Task: estimate the a learned potential, quasi-harmonic to first order, on a structure that the potential relaxed and DFT didn't result for Sc3TaS7 (Cccm).
Answer: thermal expansion along c at 300 K by a learned potential 9.8 10⁻⁶/K

Q: What does a learned potential, quasi-harmonic to first order, on a structure that the potential relaxed and DFT didn't give for PmPd4Ag (F-43m)?
A: The thermal expansion along c at 300 K by a learned potential is 11.7 10⁻⁶/K.

Task: estimate the a learned potential, quasi-harmonic to first order, on a structure that the potential relaxed and DFT didn't result for Hf2TiTaAl3 (P6mm).
Answer: thermal expansion along c at 300 K by a learned potential 8.6 10⁻⁶/K

Q: What does a learned potential, quasi-harmonic to first order, on a structure that the potential relaxed and DFT didn't give for Ca4Ga6O13 (I-43m)?
A: The thermal expansion along c at 300 K by a learned potential is -0.7 10⁻⁶/K.

Task: estimate the a learned potential, quasi-harmonic to first order, on a structure that the potential relaxed and DFT didn't result for MgNi (Fd-3m).
Answer: thermal expansion along c at 300 K by a learned potential 14.3 10⁻⁶/K